First-principles data

Formula & Symmetry & System & Method & Magnetic moment per atom [Bohr magnetons per atom] \\
\hline
manganese iron germanide Mn$_{2}$FeGe & F-43m & - & HSE & 2.81 \\
intermetallic PdCo$_{8}$ & I4/mmm & (001) plane strained biaxially by +3%, remaining dimensions unchanged & GGA-PBEsol & 1.54 \\